Computed values

B4P3Sb in P-43m
functional: PET-MAD-S 1.6+D3(BJ) (machine-learned potential)
BP–BSb mixing energy (F-43m endmembers as reference): 125.2 meV/atom

B4PSb3 in P-43m
functional: PET-MAD-S 1.6+D3(BJ) (machine-learned potential)
BP–BSb mixing energy (F-43m endmembers as reference): 93.34 meV/atom